First-principles data

At the r²SCAN-D4//ωB97X-D3(BJ) level, the bimolecular gas-phase abstraction step CF₃ + SiH(CH₃)₃ → CHF₃ + SiH(CH₂)(CH₃)₂ shows an enthalpy of reaction at 298 K of -15.4 kJ mol⁻¹.

According to DFT (r2SCAN), an O atom (of a hydroxyl; neighbours Zn at 1.99 Å (which has 4 O), Ga at 2.01 Å (4 O), Zn at 2.25 Å (4 O); H at 0.992 Å; 0.99 Å from the defect) at interstitial H (charge +1; as a hydroxyl; nearest metals Zn at 2.4 Å, Ga at 2.4 Å, Zn at 2.6 Å, In at 2.7 Å and Ga at 3.3 Å) in amorphous In-Ga-Zn oxide (In:Ga:Zn = 1:1:4) (remark: not checked against measurements; a learned potential made the glass; includes a lasting rearrangement of the glass; without the cell's charged background, about 0.2 eV higher per unit of positive charge; with the core hole its sign may differ) has an O 1s binding energy shift in the initial-state approximation, relative to the O mean in the pristine film of 0.96 eV and an initial-state oxygen 1s core-electron binding energy minus that of the same atom without the defect of 1.44 eV.

At the r²SCAN+rVV10 level, ZrO₂ + 6.25 at.% Ca (cation basis), orthorhombic Pbca, antipolar, with 3.12% of O sites empty to balance the dopant charge (in-plane cell vectors of the polar phase's (001) plane scaled by 0% biaxial strain, own orientation of lowest energy, one special quasi-random Zr₃₀Ca₂O₆₂ cell) (remark: not checked against measurements; the polar phase is strongly distorted) shows an energy referenced to the polar Pca21 film of -6.7 meV per formula unit.

According to r²SCAN+rVV10, rock salt Zn0.67Mg0.33O with S on 2.08% of the anion sites (unstressed, disorder represented by a single Zn₃₂Mg₁₆O₄₇S quasirandom cell) (remark: not checked against measurements) has a unit-cell parameter a of 4.256 Å.